crystal  case  theory  remark  κ_ph at T = 200 K [W m⁻¹ K⁻¹]  κ_ph at T = 400 K [W m⁻¹ K⁻¹]  κ_ph at T = 600 K [W m⁻¹ K⁻¹]
4H-SiC  substitutional tungsten impurity at the silicon site, polytype 4H, cubic (k) Si site, charge state +2, N_def = 1E20 cm^-3, direction-averaged, carrier scattering of phonons omitted  PBEsol (partly with r2SCAN force constants) + T-matrix and Boltzmann transport  the same calculation in r2SCAN missed its lab check on dopants that give free carriers; the defect's scattering is probably a little low; from a small supercell, whose images affect the defect strongly  161  95.4  70.6